- O vacancy in the near-interface region of crystalline monoclinic HfO₂(001) on amorphous SiO₂, interface 1, 0.7 Å deep in monoclinic HfO₂, 2 bonds to Hf: HISS (remark: one site in one model; the same calculation in HSE06 missed its lab check) trap level E_t(+2/+1) above E_V of monoclinic HfO₂ 4.47 eV, trap level E_t(+1/0) above E_V of monoclinic HfO₂ 5.15 eV
- cobalt metal (Co) [#194], N interstitial at the 1/3⟨11-20⟩{1-100} edge dislocation, b = 1/3⟨11-20⟩, line direction [0001], slip plane (11̄00), one defect per 8.2 Å of dislocation line: r²SCAN on RPBE geometries (remark: this method missed its lab check in other metals; relaxed with another moment than this method's; this method wrongly puts fcc cobalt below hcp) binding energy to the dislocation (positive = attractive) 0.67 eV
- polar o-phase (Pca21) HfO₂ (011) film with 4 layers of metal ions and vacuum on both sides, polar axis along c, 1×2 cell, 1 O²⁻ moved from the negative to the positive face per 74 Å² cell, face polarity as cut: r²SCAN on r²SCAN+rVV10 geometries (remark: not checked against measurements; the film left that phase as it relaxed, and what it became depends on the search) slab energy in excess of the bulk crystal divided by the total area of both surfaces 1.585 J m-2, energy difference E − E_m (m: bulk monoclinic P21/c phase) 980.1 meV per cation, surface charge-pair formation energy E_f with respect to the clean film (per pair, negative when favoured) -2.642 eV, vacuum-level shift on going from the negatively to the positively polarised face 0.80 eV
- 4H-carborundum [#186], Se incorporated on the C sublattice (Se_C), 4H, C(h) site, neutral defects at 1×10²⁰ cm⁻³, directionally averaged: PBEsol (partly with r²SCAN force constants) + T-matrix and Boltzmann transport (remark: the same calculation in r2SCAN missed its lab check; from a small supercell, whose images affect the defect strongly) phonon thermal conductivity at 200 K 247 W m⁻¹ K⁻¹, phonon thermal conductivity at 400 K 115 W m⁻¹ K⁻¹, phonon thermal conductivity at 600 K 79.7 W m⁻¹ K⁻¹
- methylated a-SiO₂ representing SiOCH, with surface densities of 2.8 nm⁻² for Si-CH₃ and 1.4 nm⁻² for OH, reaction OH* + OctPO3H2 → C8H18O3P* + H2O (OctPO3H2 = octylphosphonic acid), in-plane cell area 2.90 nm², pressure of the gas 10 Pa: transition-state theory on optB88-vdW//r²SCAN+rVV10 (remark: r2SCAN+rVV10 missed its lab check on sticking probabilities; one patch of a glass that a learned potential made; the slab may have a lower form) Arrhenius activation energy for reaction from the adsorbed state (250 °C) 0.85 eV, log10 of the forward rate constant from the adsorbed state (s⁻¹) at 250 °C 3.4, log10 of the reverse rate constant in s⁻¹ at 250 °C 7.8, log10 of the reaction probability at 250 °C -1.6
- diplatinum silicide (Pt₂Si) [#139], Pt lattice sites left vacant at random, concentration 9% on the platinum sublattice, 6.1 per 100 sites overall: DFT-PBEsol (remark: even the perfect host changes shape in PBEsol, so it may not keep this structure) shortest Si–Si distance 3.57 angstrom, minimum Si–Pt nearest-neighbor distance 2.33 angstrom, shortest Pt–Pt distance 2.74 angstrom
- the gas-phase ion-pair formation e⁻ + InH(NMe3) → In(NMe3)⁺ + H⁻ + e⁻: B2GP-PLYP-D3(BJ)//ωB97X-D3(BJ) (remark: not checked against measurements) thermodynamic threshold (T = 0 K) 6.65 eV
- Re at the coincidence-site interface formed by Mo(110) and 3C-SiC(111) with Si termination, areal solute density 1/0.84 nm⁻², commensurate 6:5 surface cells, θ = 19.5°, ε(SiC) = 2.3%, 0.2%: DFT-r2SCAN (remark: not checked against measurements; an idealized interface, with no sites tried inside the SiC; includes a transfer of charge that parted faces wouldn't have) free-surface segregation energy of a substitutional solute in bulk molybdenum, segregated to the SiC fracture surface (negative if bound) 1.83 eV
- the gas-phase dissociation Mo(NtBu)F2⁻ → Mo(NtBu)F⁻ + F: ωB97M-V//ωB97X-D3(BJ) (remark: not checked against measurements) dissociation energy at 0 K 5.44 eV
- reaction HCl* + O* → OH* + Cl* on Co/Si-terminated CoSi(100): r²SCAN+rVV10//rev-vdW-DF2 (remark: the same calculation in rev-vdW-DF2 missed its lab check; the energy of spin polarization is rev-vdW-DF2's; no saddle, as the path falls straight to the products; the slab's lower magnetic state isn't used) proposed-path barrier height with the reactants adsorbed far apart as the zero of energy 0.15 eV
- wolfram (W) [#229], N atoms randomly occupying interstitial sites, defect-to-lattice-site ratio 12.0:100: DFT-PBEsol density of states at the Fermi level 0.55 states/(eV atom)
- alpha-gallium sesquioxide, F incorporated on the O sublattice (F_O), in the q = +1 charge state: DFT-r2SCAN nearest-neighbor F–Ga distance (2 Ga atoms) 2.03 angstrom, k_stretch(F–Ga) for the 2 nearest Ga atoms 2.2 eV/Å², interatomic distance r(F–Ga) to the 3rd through 4th closest Ga atoms 2.29 angstrom, F–Ga stretching force constant for the 3rd to 4th nearest Ga atoms -0.8 eV/Å²